Calculated properties

B5N4P [I-4], (100) surface, 12.1 Å film | DFT (PBEsol) | E$_{surf}$ 3.8 J m-2
Ni3 Ti1 Zn2(110) [No. 123], 3.8 Å thick film | r2SCAN meta-GGA | calculated bandgap 0.0 eV
SnSb2Te4 [R-3m], V substituting for Sb, 1 in 8 | r2SCAN+rVV10 | unit-cell parameter a 4.304 Å | c-axis length 41.53 Å | average distance from the dopant site to its 6 nearest neighbors 2.874 Å | ΔV$_{atom}$/V$_{atom}$ -2.611 %
B6C [R-3m], Ga substituting for B (next to 1 C), 1 in 48 | r2SCAN meta-GGA | unit-cell parameter a 5.609 Å | c-axis length 12.22 Å | ⟨d$_{NN}$⟩ at the dopant site 1.789 Å | ΔV$_{atom}$/V$_{atom}$ 2.092 %
Co4 Ni1 Pd1(11$\bar{2}$0) [No. 187], 7.6 Å thick film | WC | DOS within ~0.2 eV of E$_{F}$ 1.062 states/eV per atom | DOS spin polarization near E$_{F}$ -75.30 % | maximum local spin moment 1.955 μB
Ni1 Si1 Sr1 [No. 129], $\mathrm{Ni_{i}}^{0}$, 24-atom supercell | DFT (PBEsol) | DOS within ~0.4 eV of E$_{F}$ 0.641 states/eV per atom
Au1 Cu1 Sn2 [No. 2], $\mathrm{In_{Au}}$ (site 1 of 2), 1 out of 6 | r2SCAN meta-GGA | unit-cell parameter a 4.314 Å | unit-cell edge length b 5.273 Å | c-axis length 11.40 Å | average distance from the dopant site to its 8 nearest neighbors 2.898 Å | ΔV$_{atom}$/V$_{atom}$ 2.202 %
ordered Sc$_{0.5}$Ga$_{0.5}$N [No. 166], $\mathrm{Ga_{Sc}}^{0}$, 28-atom supercell | BEEF-vdW | calculated max. energy gap near E$_{F}$ 1.824 eV | calculated energy separation between the highest filled and lowest empty states 1.824 eV